First-principles data

The reaction O-H* + InCl3 → O-InCl2* + HCl (first ligand exchange) on hydroxylated wurtzite ZnO(0001), with 5.6 bridging OH per nm² (1.08 nm² cell) was studied in HSE06-D3(BJ)//r²SCAN+rVV10 (remark: not checked against measurements; the polar slab has an unscreened field), where its reaction energy (from the separated reactants to the separated products) equals -1.10 eV, its reaction energy (from the separated reactants to the adsorbed products, before desorption) equals -1.58 eV and its desorption energy of the gaseous product equals 0.48 eV.
MoO<sub>2</sub>Br<sub>2</sub>* + SiH<sub>3</sub>* → MoO<sub>2</sub>Br* + SiH<sub>3</sub>Br* on Mo/Si-terminated t-MoSi<sub>2</sub>(110) was studied in r²SCAN+rVV10//rev-vdW-DF2 (remark: this method puts whole depositions too far uphill), where its reaction energy (each species adsorbed separately) equals 0.28 eV.